HSE06 predicts that a missing O atom adjacent to an Y-for-Hf substitution in monoclinic hafnia (in its lowest form at each charge) (remark: not checked against measurements) has a change in defect formation energy at -1.5% volumetric strain under hydrostatic deformation, charge state +1, Fermi level at the VBM of 90 meV, a change in defect formation energy at +1.5% volumetric strain under hydrostatic deformation, charge state +1, Fermi level at the VBM of -103 meV, a formation energy at -2% (001) biaxial strain relative to the unstrained crystal, charge state +1, Fermi level at the valence band maximum of 52 meV, a formation energy at +2% (001) biaxial strain relative to the unstrained crystal, charge state +1, Fermi level at the valence band maximum of -163 meV, a ΔEf (q = +1, EF = E_VBM) at -1% strain under uniaxial stress along [100] of 1 meV and a ΔEf (q = +1, EF = E_VBM) at +1% strain under uniaxial stress along [100] of -8 meV.